Conduction electrons in scandium titanium oxide (Sc$_{2}$TiO$_{5}$) (Cmc2$_{1}$) was studied in r2SCAN+SOC, where its largest ratio of power factor to scattering time at 300 K equals 16 ×10¹⁰ W/(m K² s), its largest ratio of power factor to scattering time at 600 K equals 26 ×10¹⁰ W/(m K² s) and its largest ratio of power factor to scattering time at 900 K equals 29 ×10¹⁰ W/(m K² s). Within r2SCAN+SOC, conduction electrons in gold tin arsenide (AuSnAs) (C2) (remark: The undoped crystal's own electrons and holes change the coefficient by 10 μV/K or more up to 10¹⁹ per cm³ at 300 K, up to 10²⁰ at 600 K and up to 10²⁰ at 900 K, and the second set's often at heavier doping and lower temperature too. Those values hang on the gap, and on giving electrons and holes the same relaxation time. r2SCAN usually makes a gap too narrow. HSE06 gives these bands a gap of 0.14 eV) is found to have a largest ratio of power factor to scattering time at 300 K of 21 ×10¹⁰ W/(m K² s), a largest ratio of power factor to scattering time at 600 K of 58 ×10¹⁰ W/(m K² s) and a largest ratio of power factor to scattering time at 900 K of 89 ×10¹⁰ W/(m K² s). Within r2SCAN+SOC, electrons in CuGaSnSe4 (I-4) (remark: The undoped crystal's own electrons and holes change the coefficient by 10 μV/K or more up to 10¹⁸ per cm³ at 900 K, and the second set's often at heavier doping and lower temperature too. Those values hang on the gap, and on giving electrons and holes the same relaxation time. r2SCAN usually makes a gap too narrow. HSE06 gives these bands a gap of 1.31 eV) is found to have a largest ratio of power factor to scattering time at 300 K of 5.5 ×10¹⁰ W/(m K² s), a largest ratio of power factor to scattering time at 600 K of 18 ×10¹⁰ W/(m K² s) and a largest ratio of power factor to scattering time at 900 K of 33 ×10¹⁰ W/(m K² s). Within r2SCAN+SOC, conduction electrons in barium magnesium titanium nitride (BaMg$_{3}$TiN$_{4}$) (Cm) is found to have a largest ratio of power factor to scattering time at 300 K of 19 ×10¹⁰ W/(m K² s), a largest ratio of power factor to scattering time at 600 K of 38 ×10¹⁰ W/(m K² s) and a largest ratio of power factor to scattering time at 900 K of 51 ×10¹⁰ W/(m K² s). Within HSE06+SOC, holes in the valence band of YSc(BO$_{3}$)$_{2}$ (R-3) is found to have a largest ratio of power factor to scattering time at 300 K of 25 ×10¹⁰ W/(m K² s), a largest ratio of power factor to scattering time at 600 K of 40 ×10¹⁰ W/(m K² s) and a largest ratio of power factor to scattering time at 900 K of 44 ×10¹⁰ W/(m K² s). Holes in the valence band of Ho$_{2}$O$_{2}$(CN$_{2}$) (P-3m1) was studied in HSE, where its largest ratio of power factor to scattering time at 300 K equals 19 ×10¹⁰ W/(m K² s), its largest ratio of power factor to scattering time at 600 K equals 37 ×10¹⁰ W/(m K² s) and its largest ratio of power factor to scattering time at 900 K equals 52 ×10¹⁰ W/(m K² s). Electrons in ScGa7N8 (Cm) was studied in r2SCAN+SOC, where its largest ratio of power factor to scattering time at 300 K equals 1.8 ×10¹⁰ W/(m K² s), its largest ratio of power factor to scattering time at 600 K equals 5.1 ×10¹⁰ W/(m K² s) and its largest ratio of power factor to scattering time at 900 K equals 9.1 ×10¹⁰ W/(m K² s). Electrons in Ca4Mg4Fe3H22 (P-43m) was studied in HSE06+SOC, where its largest ratio of power factor to scattering time at 300 K with a thermopower of at least 100 μV/K in magnitude equals 12 ×10¹⁰ W/(m K² s). Within r2SCAN+SOC, holes in the valence band of calcium aluminum carbide (CaAl$_{2}$C$_{2}$) (P-3m1) (remark: The undoped crystal's own electrons and holes change the coefficient by 10 μV/K or more up to 10¹⁸ per cm³ at 900 K, and the second set's often at heavier doping and lower temperature too. Those values hang on the gap, and on giving electrons and holes the same relaxation time. r2SCAN usually makes a gap too narrow. HSE06 gives these bands a gap of 1.59 eV) is found to have a largest ratio of power factor to scattering time at 300 K of 18 ×10¹⁰ W/(m K² s), a largest ratio of power factor to scattering time at 600 K of 51 ×10¹⁰ W/(m K² s) and a largest ratio of power factor to scattering time at 900 K of 83 ×10¹⁰ W/(m K² s). Within r2SCAN+SOC, conduction electrons in cubic BaF$_{2}$ (Fm-3m) is found to have a largest ratio of power factor to scattering time at 300 K of 10 ×10¹⁰ W/(m K² s), a largest ratio of power factor to scattering time at 600 K of 31 ×10¹⁰ W/(m K² s) and a largest ratio of power factor to scattering time at 900 K of 56 ×10¹⁰ W/(m K² s). Holes in Na2CuAs (Cmcm) was studied in HSE06+SOC, where its largest ratio of power factor to scattering time at 300 K equals 11 ×10¹⁰ W/(m K² s), its largest ratio of power factor to scattering time at 600 K equals 29 ×10¹⁰ W/(m K² s) and its largest ratio of power factor to scattering time at 900 K equals 48 ×10¹⁰ W/(m K² s). Within r2SCAN+SOC, holes in the valence band of copper scandium hafnium selenide (CuScHfSe$_{4}$) (Imma) (remark: The undoped crystal's own electrons and holes change the coefficient by 10 μV/K or more up to 10¹⁹ per cm³ at 300 K, up to 10²⁰ at 600 K and up to 10²⁰ at 900 K, and the second set's often at heavier doping and lower temperature too. Those values, of which some even have their sign reversed, hang on the gap, and on giving electrons and holes the same relaxation time. r2SCAN usually makes a gap too narrow. HSE06 gives these bands a gap of 0.47 eV) is found to have a largest ratio of power factor to scattering time at 300 K of 5.8 ×10¹⁰ W/(m K² s), a largest ratio of power factor to scattering time at 600 K of 20 ×10¹⁰ W/(m K² s) and a largest ratio of power factor to scattering time at 900 K of 36 ×10¹⁰ W/(m K² s).